Computed values

| Formula | Space group | Functional | Bulk modulus [GPa] |
|---|---|---|---|
| NbW3O8 | Imm2, orthorhombic | r2SCAN+U | 244 |
| Mo2FeRu2Si | P-6m2, hexagonal | r2SCAN | 233 |
| Y(OH)2Cl | P21/m | r2SCAN+rVV10 | 58 |
| TiV2O4 | Fd-3m, cubic | r2SCAN+U | 181 |
| Ta2VFe4Al | P4/mmm | r2SCAN | 189 |
| thorium monosilicide | Pnma, orthorhombic | r2SCAN | 98 |
| Hf3Ta2Ga2Si | Cmcm, orthorhombic | r2SCAN | 161 |
| FeRuO4 | Cmmm, orthorhombic | r2SCAN | 197 |
| B3O3N | P63/m, hexagonal | r2SCAN | 315 |
| SbS2 | C2/m | r2SCAN+rVV10 | 32 |
| Sc8Zr3S13 | P-1, triclinic | r2SCAN+rVV10 | 97 |
| RbCuCoF6 | P1, triclinic | r2SCAN+U | 39 |
| ScTi3Mn8 | Cm, monoclinic | r2SCAN | 74 |
| Co3Ga2 | R-3m | PBEsol | 188 |
| La2CuFeO5 | P-6m2, hexagonal | r2SCAN+U | 123 |
| molybdenum difluoride dioxide | P63, hexagonal | r2SCAN+rVV10 | 15 |